DFT results

Q: What does SOGGA give for RhKSeS (C2/m, monoclinic)?
A: The formation energy is -0.74 eV/atom.

Q: What does r2SCAN+D3(BJ) give for TaMoTe4 (Pmn21)?
A: The lattice constant a is 3.540 Å, the lattice constant b is 6.493 Å, the lattice constant c is 13.49 Å, the density is 8.432 g/cm³, the mean distance to the nearest neighbour is 2.759 Å and the mean spacing of the layers is 6.745 Å.

Task: estimate the TPSS result for neutral Zn on the Cu site in ZnCu2O4 (C2/c, monoclinic) (28-atom simulation cell, with respect to the elemental phases) (remark: doubtful: it includes the strain energy of another functional's geometry).
Answer: formation energy -0.36 eV

Task: estimate the r²SCAN result for Pt substituting for Pd (4-fold site) in Pd2Si (P31m) (1 in 18).
Answer: lattice constant a 6.456 Å, lattice constant c 3.531 Å, mean distance from the doped site to its 4 nearest neighbours 2.417 Å and change in volume per atom 0.220 %

Task: estimate the HISS result for a neutral Ga interstitial in Ga3In5Ba2 (P-4m2, tetragonal) (30-atom simulation cell).
Answer: density of states within about 0.4 eV of the Fermi level 0.238 states/eV per atom

Task: estimate the r2SCAN+SOC result for the (11-20) facet of Bi2AsS (R-3m, rhombohedral) (6.0 Å slab) (remark: doubtful).
Answer: density of states within about 0.2 eV of the Fermi level 0.393 states/eV per atom

Q: What does GGA-PBEsol give for the (10-10) surface of CaVGe3 (P63/mmc) (10.6 Å film)?
A: The surface energy is 1.03 J/m2.

Q: What does MACE-MPA-0 (machine-learned potential) give for the (11-20) facet of Ni3Sr2 (P-3m1, trigonal) (8.1 Å slab)?
A: The surface energy is 0.94 J/m2.

Q: What does PBEsol+DMFT give for Ir2Mn3Se8 (C2/m, monoclinic) (remark: not the ground state)?
A: The largest lasting moment of a d shell in the paramagnet is 4.403 μB and the largest instantaneous moment of a d shell is 4.454 μB.

Task: estimate the HSE03 result for a Si-for-C substitution in AuIrSr2C (P4/mmm, tetragonal) (1-in-6 replacement).
Answer: density of states within about 0.4 eV of the Fermi level 0.306 states/eV per atom

Task: estimate the DFT-LDA result for the (110) facet of Zr4Mg5 (I4/mmm, tetragonal) (13.9 Å slab).
Answer: work function 3.86 eV

Task: estimate the PBEsol+D3 result for Ga4InPAs4 (Imm2, orthorhombic).
Answer: calculated smallest direct gap 0.439 eV